V5Cr [Cmmm]
functional: HSE12s
remark: doubtful: it relaxed to a cell whose proportions differ from the given one's by over 8%
density of states N(E) averaged over approximately E_F ± 0.4 eV: 0.794 states/eV per atom

Hf₂Ge [I4/mcm]
functional: PET-MAD-S 1.6 (machine-learned potential)
remark: without LO-TO splitting
top zone-centre optical mode: 234 cm⁻¹

AgIn₃As₂S₂ [P4̄m2]
functional: optPBE-vdW
G_VRH: 17.50 GPa
Young's modulus (Voigt–Reuss–Hill average): 46.87 GPa
second-order elastic constant C11: 81.41 GPa
second-order elastic constant C12: 26.49 GPa
second-order elastic constant C13: 40.34 GPa
second-order elastic constant C33: 59.86 GPa

ordered BaTe₀.₂₅Se₀.₇₅ [R3̄m]
functional: PET-MAD-S 1.6+D3(BJ) (machine-learned potential)
G_VRH: 23.01 GPa
Young's modulus (Voigt–Reuss–Hill average): 57.54 GPa
second-order elastic constant C11: 67.50 GPa
second-order elastic constant C12: 20.64 GPa
second-order elastic constant C13: 27.50 GPa
second-order elastic constant C33: 59.72 GPa

ordered AlAs₀.₅Sb₀.₅ [Pmn2₁]
functional: PET-OMAD-S (machine-learned potential)
G_VRH: 30.45 GPa
Young's modulus (Voigt–Reuss–Hill average): 77.72 GPa
Poisson's ratio (Hill): 0.276
hardness (Vickers, empirical estimate): 4.597 GPa
aggregate compressional wave velocity V_P: 4.944 km s⁻¹
speed of sound (shear waves, polycrystal): 2.748 km s⁻¹

Cd₂SbI [I4̄2d]
functional: PET-MAD-S 1.6 (machine-learned potential)
bulk modulus: 26 GPa

ZrNi₄Sn [F4̄3m]
functional: DFT-PBEsol
heat of formation: -0.43 eV per atom

AgTeF6 [Fm-3m], +1.6% biaxial strain in the (111) plane
functional: DFT-r2SCAN
remark: without LO-TO splitting
top zone-centre optical mode: 460 cm⁻¹

NaC₂S₂ [C2/m]
functional: evGW0@r²SCAN
calculated E_g: 2.75 eV

Sb₄GaNAs₄ [I4̄]
functional: DFT-PBEsol
second-order elastic constant C33: 93.69 GPa
second-order elastic constant C44: 8.78 GPa
Poisson's ratio (Hill): 0.378
aggregate compressional wave velocity V_P: 3.246 km s⁻¹
speed of sound (shear waves, polycrystal): 1.438 km s⁻¹
Debye temperature Θ_D from the average sound velocity: 168.8 K

Ga3AlPSb3 [Cm]
functional: r²SCAN+D3(BJ)
remark: doubtful: it includes the strain energy of another functional's geometry
heat of formation: -0.26 eV per atom

ordered Cd₀.₅Zn₀.₅Se₀.₇₅Te₀.₂₅ [Cm]
functional: Stillinger-Weber (force field)
bulk modulus: 60 GPa